First-principles data

[r2SCAN+rVV10] TiO2(101) (anatase, clean surface), etch step CF3I(g) → CF3 (on 1 O and 1 Ti) + I (on 1 Ti) (CF3I breaking its C-I bond), periodic slab with a lateral area of 1.16 nm² (remark: not checked against measurements): activation barrier (from the adsorbed state) = 2.15 eV, transition-state energy (relative to the separated reactants) = 1.58 eV, reverse barrier = 2.99 eV, overall barrier (largest rise from any state to a later one) = 2.15 eV
[transition-state theory on HSE06-D3(BJ)//r2SCAN+rVV10] Si(110) surface with all other surface sites capped by H, reaction SiH2Cl2(g) → SiH2Cl* + Cl* (dissociative adsorption) at two top atoms that face each other across a trough (bare Si and bare Si), 1.25 nm² slab cell (remark: r2SCAN+rVV10 missed its lab check on barriers; a lower path may exist): log10 of the rate of crossing the barrier in s⁻¹ (from the gas at 1 Torr, per free site, 400 °C) = 1.6, log10 of the rate of crossing the barrier in s⁻¹ (from the gas at 1 Torr, per free site, 600 °C) = 1.7, log10 of the rate of crossing the barrier in s⁻¹ (from the gas at 1 Torr, per free site, 800 °C) = 1.8, log10 of the rate of crossing the barrier in s⁻¹ (from the gas at 1 Torr, per free site, 1000 °C) = 1.8, log10 of the rate constant of crossing the barrier in s⁻¹ (from the adsorbed state, 400 °C) = 9.1, log10 of the rate constant of crossing the barrier in s⁻¹ (from the adsorbed state, 600 °C) = 9.7
[rev-vdW-DF2//r2SCAN+rVV10] fluorine-passivated β-Ga2O3(010) with 11.6 fluorine atoms per nm², ligand transfer F* + TiCl4 → Cl* + TiFCl3, which hands Cl to a top Ga atom (originally bonded to 3 F and 2 O; already with 2 Cl in place of as many F), lateral cell area of 1.37 nm² (remark: not checked against measurements; the ligand ends on another atom; the surface is metastable, as it has a lower form): reaction energy (from the most strongly bound state found to the separated products) = 0.96 eV
[r2SCAN+rVV10//rev-vdW-DF2] Ru(acac)3* ⟶ Ru(CH3C(O)CHC(CH2)O)(acac)2* + H* over Ru(10-15) at an acac precoverage of 1.2 nm⁻², 1.69 nm² cell, acac: acetylacetonate (remark: the same calculation in rev-vdW-DF2 missed its lab check on clean surfaces' barriers): activation barrier from the adsorbed reactant = 0.29 eV, energy of the transition state relative to the gas-phase reactant = -5.17 eV, energy of the transition state less that on the clean surface, both relative to the gas = 0.81 eV
[PBEsol (partly with r2SCAN force constants) + T-matrix and Boltzmann transport] 4H-carborundum, Al replacing C, 4H, h-site C, charge +3, 2 unpaired electrons, Al off-site, interstitial-plus-vacancy-like, no free-carrier scattering, 1×10²⁰ cm⁻³ (remark: the same calculation in r2SCAN missed its lab check on dopants that give free carriers; leaves out scattering by the defect's spin or reorientation; from a small supercell, whose images affect the defect strongly): mean phonon-defect scattering rate from the mass change alone (2 THz) = 0.024 ns⁻¹, mean phonon-defect scattering rate from the mass change alone (3 THz) = 0.13 ns⁻¹, mean phonon-defect scattering rate from the mass change alone (4 THz) = 0.45 ns⁻¹, mean phonon-defect scattering rate from the mass change alone (6 THz) = 3.3 ns⁻¹, mean phonon-defect scattering rate from the mass change alone (8 THz) = 18 ns⁻¹, mean phonon-defect scattering rate from the mass change alone (12 THz) = 9.8 ns⁻¹
[HSE06] H_i at the SiO2/Al0.25Ga0.75N interface for both polarities of Al0.25Ga0.75N, within amorphous SiO2, 3.6 Å from interface 1 (Al0.25Ga0.75N (0001), metal face, against SiO2), bonding to 1 O for Q = +1 and to 1 Si for Q = -1 (remark: one site in one model; the defect moves or rebonds away from this site): net spin moment (charge state -1) = 0.00 μB, length of the H atom's shortest bond, to Si (charge state -1) = 1.468 Å, intrinsic atomic orbital (IAO) charge of the H atom (charge state -1) = -0.19 e
[HSE06] tetragonal barium metatitanate, interstitial Ru atom, atoms exchanged with reservoirs of the pure elements (remark: the perfect host is probably unstable at 0 K; a lower state may be missing; a hybrid suits this metal reservoir poorly; not checked against measurements): formation energy with Fermi level at valence band top (charge +2) = 0.00 eV
[DD-r2SCAN] monoclinic hafnium(IV) oxide [P21/c, No. 14], interstitial H atom adjacent to Nb replacing Hf, total magnetization (μB): 1 for q = +1, 0 for q = 0, metastable minimum for q = +1 (remark: a lower electronic state was found; one vibration describes it poorly; the host also self-traps holes; such barriers missed their lab check, and real ones can be far lower): classical capture barrier from the configuration-coordinate curves (hole capture at charge 0) = 0.48 eV, Marcus capture barrier (hole capture at charge 0) = 0.14 eV
[r2SCAN+rVV10] amorphous SiO2 surface model (OH coverage = 4.1 nm⁻²), band of the O-H stretch of hydrogen-bonded OH bonded to Si (the highest in wavenumber of 3 such; one mode per cell) at the reacting site after the step O-H* + SiMe3(NC4H8) → O-SiMe2(NC4H8)* + CH4, lateral cell size 1.5 nm² (remark: one small patch, and a learned potential made the glass; the product may have lower forms): mean length of the stretching bonds = 0.982 Å, Cartesian force constant between the bond's two atoms (along the bond) = 39.7 eV/Å², hydrogen-bond length from H to O = 1.76 Å
[LAK on r2SCAN geometries] amorphous In-Ga-Zn oxide (In:Ga:Zn = 1:2:1), O atom (of those within 4 Å) whose 1s level changes most at an O vacancy (charge 0) (remark: such values missed their lab check; a learned potential made the glass; some sites include a lasting rearrangement of the glass): size of the quadrupole coupling C_Q of ¹⁷O (mean over the 4 sites where it's bonded to 1 In and 2 Ga) = 5.16 MHz, size of the quadrupole coupling C_Q of ¹⁷O (mean over the 9 sites where it's bonded to 1 In, 1 Ga and 1 Zn) = 4.76 MHz, size of the quadrupole coupling C_Q of ¹⁷O (mean over the 3 sites where it's bonded to 1 In, 1 Ga and 2 Zn) = 2.26 MHz
[PBEsol] theta-aluminum(III) oxide [C2/m, No. 12], Ru diffusing interstitially, path: the lowest for long-range travel along one line, charge +1 (remark: the supercell may bias an open shell's anisotropy; not checked against measurements): lowest principal value of the saddle's elastic dipole less the ground state's orientation average (positive if it expands the crystal) = -0.7 eV, middle principal value of the saddle's elastic dipole less the ground state's orientation average (positive if it expands the crystal) = 1.9 eV, highest principal value of the saddle's elastic dipole less the ground state's orientation average (positive if it expands the crystal) = 7.4 eV
[PBEsol on r2SCAN+rVV10 geometries] a (100) superlattice of anatase TiO2 and SnO2, 2 and 2 cation planes in turn, stress-free, space group Pmna, the ideal anatase cell's axes (remark: not checked against measurements): mean Born effective charge of O along a = -2.52 e, mean Born effective charge of O along b = -2.50 e, mean Born effective charge of O along c = -2.39 e